Calculated properties

Ti at the (10-13)[1-210] symmetric tilt grain boundary in hcp Ru, substituting on the most compressed Ru site, one solute atom per 0.67 nm² / r2SCAN (remark: this method missed its lab check) / dopant or impurity segregation energy, bulk Ru substitutional site as zero (negative if trapped): -0.03 eV